Calculated properties

Q: What does r2SCAN give for C15 Li1 Nb12 S6 Ta6 in P3̄1m?
A: The cohesive energy is 7.31 eV atom⁻¹ and the N(EF) is 0.123 per eV per atom.

Q: What does r2SCAN give for Ca3 La3 O12 Os2 in P1?
A: The shear modulus of elasticity is 58 GPa and the modulus of elasticity in tension is 154 GPa.

Task: estimate the r²SCAN+U ΔSCF, scaled to measurement result for Mg1 O4 Si1 Sr1 in Pnma.
Answer: estimated lowest 4f→5d absorption energy of Ce³⁺ 3.45 eV

Task: estimate the band alignment in G0W0 (on r²SCAN's bands) result for the (001) surface plane of Bi1 Mo1 O7 V1 in P1̄.
Answer: G0W0 ionization potential 9.59 eV and one-shot GW electron affinity at the most stable facet 6.56 eV

Task: estimate the r2SCAN result for Al8 La1 Sr3 in Pmm2 (remark: the magnetic order is undecided).
Answer: largest atom-resolved magnetic moment 0.11 μ_B, saturation magnetic polarisation Js 0.03 T and absolute spin polarisation at the Fermi level 42 %

Task: estimate the r²SCAN+rVV10 result for a neutral vacancy on the Ag sublattice (V_Ag) in Ag2 Ge1 Hg1 S2 Se2 in C2 (Ag-rich conditions).
Answer: E_form 0.55 eV

Task: estimate the RPA, on RPBE's structures result for the (111) surface of L12 Ni3Pt in Pm-3m.
Answer: adsorption energy ΔE_ads of H at the random-phase approximation (RPA) level -0.45 eV

Task: estimate the r²SCAN+rVV10 result for Ag at an interstitial site (Agᵢ) in Cd20 Li3 Sb1 Se24 in R3.
Answer: binding energy of a single interstitial Ag atom -0.01 eV, lattice volume expansion due to a single silver interstitial 9.6 Å³ and change in the cell's net magnetic moment due to a single silver interstitial 1 μ_B

Task: estimate the r²SCAN+rVV10 result for S2 Sb1 Se2 Sn1 in P3̄m1.
Answer: ρ 5.14 g/cm³, energy relative to competing phases 70 meV/atom, cohesive energy 3.28 eV atom⁻¹ and N(EF) 0.24 per eV per atom

Task: estimate the r²SCAN+U result for Ca11Co8PdGe12O48 in C2.
Answer: ρ 4.73 g/cm³ and energy relative to competing phases 29 meV/atom

Q: What does r2SCAN give for LuPd2 in I4/mmm?
A: The total magnetic moment per atom is 0.00 μ_B/atom.

Task: estimate the r2SCAN result for In1 Li3 Se4 Si1 Te1 in P2₁.
Answer: ρ 3.92 g/cm³, energy relative to competing phases 59 meV/atom and cohesive energy 3.34 eV atom⁻¹

Q: What does r2SCAN give for Bi2 Hf2 N1 in P3̄m1?
A: The ρ is 11.95 g/cm³, the energy relative to competing phases is 50 meV/atom, the cohesive energy is 5.24 eV atom⁻¹ and the N(EF) is 0.40 per eV per atom.

Q: What does r2SCAN give for Al3 Cu1 O8 Zn2 in R3̄m?
A: The formation energy per atom is -2.41 eV atom⁻¹.

Task: estimate the r2SCAN result for Ac3 O7 V1 in P6₃.
Answer: bulk modulus 99 GPa

Task: estimate the HSE06 result for bixbyite-type Zr₂ON₂ in Ibca.
Answer: total magnetic moment per atom 0.00 μ_B/atom

Q: What does HSE06 give for Cd2 Ge1 Mg1 Te4 in I4̄?
A: The computed bandgap energy is 1.65 eV.

Task: estimate the r2SCAN result for Pb3TiO5 in Pmc21.
Answer: ρ 8.25 g/cm³, energy relative to competing phases 21 meV/atom and cohesive energy 4.98 eV atom⁻¹

Q: What does r2SCAN give for the (112) surface plane of Ba2 Ca2 Cs1 H5 S4 Sr2 in I4/mmm?
A: The E_surf is 0.58 J/m^2.

Task: estimate the HSE06 result for Ca3CdZnAs2S2 in P21/m.
Answer: computed bandgap energy 1.67 eV

Q: What does r2SCAN give for La8 Mo1 O48 Sb7 Ti7 W1 in P312?
A: The cell volume per atom is 13.7 A^3/atom.

Task: estimate the r2SCAN result for the (0001) surface plane of B4 Re3 in P6₃/mmc.
Answer: E_vac − EF 4.46 eV

Task: estimate the PBEsol result for C6 Co21 Nb2 in Fm3̄m.
Answer: largest atom-resolved magnetic moment 1.53 μ_B, saturation magnetic polarisation Js 0.72 T, absolute spin polarisation at the Fermi level 34 % and E(lowest non-FM order) − E(FM) 30 meV per magnetic atom

Q: What does r2SCAN give for H10 Mg1 Rb2 Si2 Zn2 in P1̄?
A: The shear modulus of elasticity is 5 GPa and the modulus of elasticity in tension is 13 GPa.